First-principles data

Q: What does LDA on PBEsol geometries give for randomly placed Pt vacancies in PtSi [Pnma] (6.0 per 100 lattice sites, or 12% of the Pt sites) (remark: the perfect host distorts too)?
A: The N(E_F) is 0.24 states/(eV atom).

Task: estimate the rev-vdW-DF2//r²SCAN+rVV10 result for the reaction O-H* + Ru(EtCp)2 → O-Ru(EtCp)* + EtCpH (Ru(EtCp)2 = bis(ethylcyclopentadienyl)ruthenium) at a full inhibitor layer of butanethiol (bound by BuSH + OH* → C4H9S* + H2O; 2.7 per nm²) on amorphous TiO2 with 4.1 OH per 100 Å² of surface (cell footprint 1.46 nm²) (remark: not checked against measurements; one patch of a glass that a learned potential made; the separated products may be too high).
Answer: ΔE, separated reactants → separated products 1.94 eV

Task: estimate the r²SCAN+rVV10 result for COS adsorbed on fluorinated monoclinic HfO2(-111), with 18.3 F per nm² (coverage 0.76 per nm², intact) (remark: the surface is metastable, as it has a lower form; a bond of the surface opens).
Answer: net Bader charge of the adsorbate 0.05 e and E_vac(after adsorption) − E_vac(before adsorption) -0.44 eV

Task: estimate the CCSD(T)//PBE0-D3(BJ) result for the gas-phase reaction NbBr5 + NH3 → NbBr4(NH2) + HBr (remark: not checked against measurements).
Answer: heat of reaction at 298 K (ΔH, negative if exothermic) 20.4 kJ/mol

Task: estimate the scalar-relativistic r²SCAN result for a single gas-phase pair of neutral B and Nb atoms (lowest state found, positive when the dipole vector (− to +) points toward Nb).
Answer: dipole moment at a separation of 1.5 Å 4.91 D and dipole moment at a separation of 1.6 Å 5.06 D

Task: estimate the HSE result for LuNiGa2 [Cmcm] (r2SCAN structure, axes a < c < b).
Answer: Sharvin conductance per unit area through the (111) plane 0.522 ×10¹⁵ S/m²

Task: estimate the GGA-PBEsol result for RbAu4In2 intermetallic [#140] (cell and coordinates from the r²SCAN meta-GGA).
Answer: Sharvin conductance per unit area through the (001) plane 0.522 ×10¹⁵ S/m², Sharvin conductance per unit area through the (100) plane 0.301 ×10¹⁵ S/m², Sharvin conductance per unit area through the (110) plane 0.290 ×10¹⁵ S/m², Sharvin conductance per unit area through the (101) plane 0.436 ×10¹⁵ S/m² and Sharvin conductance per unit area through the (111) plane 0.404 ×10¹⁵ S/m²

Q: What does LAK + Landauer transport give for C impurity on an interstitial site at the 35.4° Σ27 (1 -4 1)/(-11 -4 5) asymmetric boundary in bcc W (77 sites prescreened with a machine-learned potential, this one at rank 41 from the most stable, 0.78 solute atoms per square nanometre) (remark: the same calculation in r2SCAN missed its lab check on pure metals' clean boundaries)?
A: The additional specific resistance due to the solute is 0.134 fΩ m², the RA is 1.79 fΩ m², the average reflection probability R for electrons incident from the (1 -4 1) grain is 58.1 %, the average reflection probability R for electrons incident from the (-11 -4 5) grain is 56.5 % and the ballistic Landauer conductance per unit area is 0.3200 ×10¹⁵ S/m².

Task: estimate the LAK on r²SCAN geometries result for an In atom (neighbours O at 2.02, 2.15, 2.17, 2.22 and 2.45 Å; H at 2.08 Å; nearest metal Ga at 2.97 Å; 2.08 Å from the defect) at interstitial H (charge 0; as H on metal; nearest metals Zn at 1.6 Å, In at 2.1 Å, Zn at 3.2 Å, In at 3.5 Å and Ga at 3.6 Å) in low-density a-InGaZnO4 model with ρ = 4.75 g·cm⁻³ (remark: a learned potential made the glass; the structure isn't a minimum in HSE06; the isotropic part lacks core polarization; this form is never the stable one in HSE06).
Answer: isotropic hyperfine parameter a for In-115 -215 MHz, ¹¹⁵In HFCC (smallest-magnitude principal component) -193 MHz, A_mid(¹¹⁵In) (hyperfine principal value of intermediate magnitude) -221 MHz and ¹¹⁵In A-tensor principal value (largest by absolute value) -231 MHz

Task: estimate the rev-vdW-DF2//r²SCAN+rVV10 result for an inhibitor layer of methoxytrimethylsilane (bound by SiMe3(OMe) → SiC4H11O* + ½ H2) on bare Mo(110) surface (cell footprint 1.54 nm²) (remark: r2SCAN+rVV10 missed its lab check on layers' densities and losses).
Answer: mean reaction energy of the molecules added between 0 and 0.7 per nm² -1.12 eV, mean reaction energy of the molecules added between 0.7 and 1.3 per nm² -0.88 eV, mean reaction energy of the molecules added between 1.3 and 2 per nm² -1.24 eV and mean reaction energy of the molecules added between 2 and 2.6 per nm² -0.96 eV

Task: estimate the optB86b-vdW on r²SCAN geometries result for migration of the Pt interstitial in TiN (titanium mononitride) [#225] (remark: not checked against measurements).
Answer: migration barrier in all three dimensions 0.68 eV, highest saddle-point energy along the Pt diffusion path relative to bulk Pt 11.49 eV, energy of the true interstitial relative to the lowest-energy configuration, in which it occupies a host site 0.39 eV and activation energy for migration as a true interstitial, with no stop on a host atom's site 0.29 eV

Q: What does ωB97M-V//ωB97X-D3(BJ) give for the gas-phase dissociation MePO3H2 → PO(OH)2 + CH3 (parent molecule: methylphosphonic acid) (remark: not checked against measurements)?
A: The BDE(0 K) is 4.01 eV.

Task: estimate the r²SCAN result for lithium nickel nitride (Li5Ni3N3) [#189] (remark: not checked against measurements).
Answer: open-sheet share of the Fermi surface area 100 %

Q: What does RPBE//rev-vdW-DF2 give for the reaction CCCCC* → CCCC* + C* on Si-terminated MnP-type RhSi(011) (axes b < a < c) (remark: not checked against measurements)?
A: The reaction energy E_rxn, non-interacting separate adsorbates is 0.73 eV.

Q: What does ωB97M-V/SMD//B3LYP-D4 with no outer waters give for CuBr(H2O)4⁺ (aq) (square pyramidal, doublet)?
A: The ε_HOMO is -9.785 eV, the LUMO energy level (E_LUMO, potentially a diffuse state) is -1.459 eV, the implicit-solvent free energy of solvation is -352.8 kJ/mol and the electric dipole moment μ (centre-of-mass origin) is 13.85 D.

Task: estimate the r²SCAN+rVV10 result for HfO2 (polar orthorhombic, Pca2_1) co-doped with Y on 6.25% and Gd on 6.25% of cation sites, with charge-compensating vacancies on 3.12% of the O sublattice (zero pressure, one Hf28Y2Gd2O62 SQS).
Answer: cell volume per cation 33.97 Å³ and average polar distortion amplitude per anion, measured from the fluorite positions 0.246 angstrom

Experimentally, NbSi2 (P6222) has a work function of 4.34 eV.
Q: What does rev-vdW-DF2 give for the (10-11) face of NbSi2 (niobium disilicide) [#181] (outer planes as cut: NbSi/Nb/NbSi/Si at depths of 0.0/0.6/1.2/1.7 Å) (remark: not checked against measurements)?
A: The work function φ is 4.14 eV.

Task: estimate the HSE06-D3//r²SCAN+rVV10 result for GaCl3 on hydroxylated α-quartz SiO2(0001) with 9.7 geminal (Q2) silanols per nm² (non-dissociative adsorption, θ = 0.70 nm⁻²) (remark: the same calculation in r2SCAN+rVV10 missed its lab check; counts from the monomer, though the vapour can be largely dimers).
Answer: adsorption energy (negative if bound) -1.26 eV

Q: What does r²SCAN give for C at the asymmetric 35.4° grain boundary (1 -4 1)/(-11 -4 5) (Σ27) in L12 Al3Sc (lowest arrangement found, 1.88 solute atoms per nm²) (remark: not checked against measurements)?
A: The ⟨E_seg⟩ per solute atom (from its most stable bulk Al3Sc site, negative if bound) is -1.02 eV.

Task: estimate the PBEsol on r²SCAN geometries result for the intrinsic stacking fault on (111) in a random zinc-blende Ga0.5Al0.5As alloy (without segregation) (remark: the same calculation in r2SCAN missed its lab check).
Answer: planar fault energy 30.0 mJ/m²

Task: estimate the r²SCAN+rVV10//rev-vdW-DF2 result for CHC(O)O/Cu(111) (remark: the same calculation in rev-vdW-DF2 missed its lab check).
Answer: ΔE_f (vs. CH4(g), H2O(g), H2(g)) 4.29 eV

Q: What does r²SCAN on HSE06 geometries give for Y on the Si site (Y_Si) in beta-silicon nitride (q = +1, S = 1, approx. Cs point group)?
A: The sum of N atomic spin populations is 2.00 electrons, the sum of Si atomic spin populations is 0.00 electrons and the sum of Y atomic spin populations is 0.00 electrons.

Q: What does HISS give for Si_In with added H near the a-HfO2/a-In2O3 interface (in the amorphous In2O3, 3.1 Å away from interface 1) (remark: one site in one model; includes a wider rearrangement of the stack; not checked against measurements)?
A: The reaction energy for defect passivation using H2 molecules as source or sink of atoms, Fermi level at the middle of the amorphous In2O3 band gap (exothermic negative) is -2.37 eV.

Q: What does r²SCAN give for IrSi(001)-Si (MnP prototype), flat clean surface (terminated with the top layer 0.89 Å above the next ((Ir)) layer, (1×1) surface cell) (remark: not checked against measurements)?
A: The probability of electron reflection into another band is 0.20.

Task: estimate the transition-state theory on r²SCAN-D4//PBE0-D3(BJ) result for the gas-phase reaction ZnF2 + NH3 → ZnF(NH2) + HF (remark: not checked against measurements; the saddle lies below the separated products; the reactants first form a complex; the barrier from the reactants' complex may be much higher).
Answer: log10 k_eff (s⁻¹) per molecule at 100 Pa co-reactant pressure and 200 °C 3.2, log10 k_eff (s⁻¹) per molecule at 100 Pa co-reactant pressure and 300 °C 4.0 and log10 k_eff (s⁻¹) per molecule at 100 Pa co-reactant pressure and 400 °C 4.5

Task: estimate the r²SCAN result for the γ-line for a rigid shift of 1/3[2-1-10] on the (0001) plane of GaAs (gallium(III) arsenide) [#186] (shuffle-set slip) (remark: not checked against measurements).
Answer: unstable stacking fault energy γ_usf with relaxation only normal to the slip plane 1362 mJ/m², u_max/u_slip on the γ-line, with relaxation only perpendicular to the slip plane 0.5 and maximum restoring stress, relaxation along the plane normal only 11.42 GPa

Task: estimate the a collision-limit estimate on PBE0-D3(BJ) result for the gas-phase reaction HfCl3(NMe2) → HfCl2(NMe2) + Cl (remark: not checked against measurements).
Answer: common logarithm of an upper bound on the high-pressure-limit rate constant in s⁻¹ at 200 °C -39.1, common logarithm of an upper bound on the high-pressure-limit rate constant in s⁻¹ at 300 °C -29.4 and common logarithm of an upper bound on the high-pressure-limit rate constant in s⁻¹ at 400 °C -22.6

Task: estimate the DD-PBE0 on r²SCAN geometries result for interstitially incorporated Na in amorphous GeO2 (midgap Fermi level) (remark: not checked against measurements; a learned potential made the glass).
Answer: thermodynamically stable charge state 1 e

Task: estimate the GGA-PBEsol result for AlN (aluminum nitride) [#186] (wurtzite, (11-22)[11-2-3] shear, all other stress components relaxed) (remark: not checked against measurements).
Answer: engineering shear strain at peak shear stress 14 %

Q: What does r²SCAN give for an In atom (bonded to 5 O; 2.57 Å from the defect) at interstitial H (charge -1; as a hydroxyl; nearest metals In at 2.4 Å, In at 2.5 Å, In at 2.6 Å, In at 2.7 Å and In at 2.9 Å) in amorphous In-Ga-Zn oxide (In:Ga:Zn = 10:1:1) (remark: such values missed their lab check, which had only other elements; a learned potential made the glass; the structure isn't a minimum in HSE06; it may ionize in a larger cell; metals trap two of the electrons, and in HSE06 such forms are almost never as stable as charge +1; includes a lasting rearrangement of the glass)?
A: The C_Q(¹¹⁵In) is 230 MHz and the quadrupole asymmetry parameter η is 0.71.

Task: estimate the ωB97X-D3(BJ) result for gaseous Mo(NtBu)2 (name: bis(tert-butylimido)molybdenum) (remark: a ground state's spin is unsure).
Answer: centre-to-ligand Mo–N distance 1.733 angstrom and N-Mo-N bond angle 117 °

Task: estimate the ωB97M-V//r²SCAN+rVV10 result for the ligand transfer O* + SO2Cl2 → O-SO2Cl* + Cl*, which hands Cl to a top Zr atom (originally bonded to 6 O) on uncovered monoclinic ZrO2 (-111) (simulation cell with a 1.33 nm² cross-section parallel to the surface) (remark: not checked against measurements).
Answer: reaction barrier with respect to the adsorbed reactant 0.72 eV, energy of the TS referenced to the separated reactants -0.34 eV, reverse activation energy 3.36 eV and max_(i<j) (E_j − E_i) along the reaction path 0.72 eV